Computed values

Formula, Space group, System, Method, Result
TiSi3C4, Amm2, -, GFN1-xTB (tight binding), compression modulus 183 GPa
Mo4Ag, I4/m, -, r²SCAN, elastic stiffness coefficient c33 340.7 GPa; elastic stiffness coefficient c44 71.73 GPa; ν_VRH 0.376; longitudinal wave speed c_L in a polycrystal 5.460 km s⁻¹; isotropic aggregate V_S 2.433 km s⁻¹; Debye temperature from elastic constants 324.6 K
InAu2Sb, P-1, -, r²SCAN, mass density 11.82 g/cm³; mean NN distance 2.803 Å; length of lattice vector a 7.248 Å; b-axis lattice constant 7.302 Å; length of lattice vector c 7.767 Å
Pt9AuSn2, P4/mmm, +1% biaxial strain in the (001) plane, HSEsol, average volume per atom 16 Å3/atom
SrLi2InGe, I4mm, -, GGA-PBEsol, D(E) averaged from about 0.2 eV below to about 0.2 eV above E_F 0.475 states/eV per atom
In5AlN4As2, P3m1, -, r²SCAN, average volume per atom 18 Å3/atom
Ba2GaNbO6, P4/mmm, -1.6% uniaxial strain along [100], r2SCAN+D3(BJ)-ATM, average volume per atom 13 Å3/atom
Lu2TiNbO7, Cm, -, GGA-PBEsol, D(E) averaged from about 0.4 eV below to about 0.4 eV above E_F 0.323 states/eV per atom; spin polarization near E_F 42.26 %; largest atomic spin magnetic moment 0.425 μ_B
ordered Mg0.375Hg0.625S, R3m, -, HSE06, average volume per atom 25 Å3/atom
ε-dititanium nitride, -, uniaxially strained by -3% along [001], HSE06, "D(E) averaged from about 0.2 eV below to about 0.2 eV above E_F 0.335 states/eV per atom; strain energy per atom 16.21 meV per atom; uniaxial stress (+ tensile, − compressive) -14.77 GPa"
CoFe3N4, Pmm2, -, MACE-MPA-0 (machine-learned potential), total-energy difference E − E(ordered Pc) -3.559 meV per atom
In3Ga5Sb5As3, Pmm2, +1% (100) biaxial strain, HSE06, calculated band gap E_g 0.2 eV